DFT results

Formula & Space group & Case & Method & Remark & Result \\
\hline
AlSc$_{5}$N$_{6}$ & P31m, trigonal & - & LDA & doubtful: the cell and its end members may not have kept one structure & mixing energy relative to AlN and ScN in the P63mc structure 63.16 meV/atom \\
alpha-Ti & P63/mmc & (11-20) surface, 10.3 Å film & PBE & doubtful & electronic density of states near the Fermi level (within about 0.2 eV) 1.168 states/eV per atom \\